According to rev-vdW-DF2, MoCl₂* → MoCl* + Cl* on the Si-terminated (101̄1) surface of hexagonal MoSi₂ (remark: this method missed its lab check; a bond is so stretched that an adsorbate may be little more than its pieces; the barrier may be too low, as DFT didn't follow the whole path; the barrier may be far too high, as the path may not begin at the reactant's lowest pose; the path may not begin at the reactant's pose) has a reaction barrier measured from the adsorbed reactant of 0.41 eV.